crystal & space group & system & theory & result \\
\hline
wurtzite ZnO & - & Os_Zn, spin-1/2 center with charge +3, near-Cs symmetry & PBEsol on HSE06 geometries & net spin magnetization summed over all O sites 0.33 electrons; net spin magnetization summed over all Os sites 0.62 electrons; net spin magnetization summed over all Zn sites 0.05 electrons \\
monoclinic ZrO2 & P21/c & Ru on Zr's site, charge -1, spin 1/2, about C1 symmetry & PBEsol on HSE06 geometries & net spin magnetization summed over all O sites 0.18 electrons; net spin magnetization summed over all Ru sites 0.81 electrons; net spin magnetization summed over all Zr sites 0.02 electrons \\
α-quartz SiO2 & P3221 & Sn_Si-Zr_Si complex, +1 charge state, S = 1/2, symmetry close to C1 & r²SCAN on HSE06 geometries & net spin magnetization summed over all O sites 1.02 electrons; net spin magnetization summed over all Si sites 0.00 electrons; net spin magnetization summed over all Sn sites -0.01 electrons; net spin magnetization summed over all Zr sites -0.01 electrons \\